Calculated properties

Au₄In₃Sn₂Sb (gold indium tin antimonide) (space group P3m1), neutral In-site vacancy (site 1 of 3), supercell of 30 atoms by MS-B86bl => mean density of states in a window of roughly ±0.4 eV centred on E_F 0.389 states/eV per atom
Mo₃Ni₂N (molybdenum nickel nitride) (space group P4₁32), C dopant on a N site, 1 in every 4 substituted by HSE06 => ΔE_sub 1.09 eV